Calculated properties

We ran PBEsol+D3 on Bi₂Se₂S (P2/m) (remark: doubtful: it includes the strain energy of another functional's geometry) and found that its energy of mixing from Bi2S3 and Bi2Se3 in the R-3m structure is 9.852 meV/atom.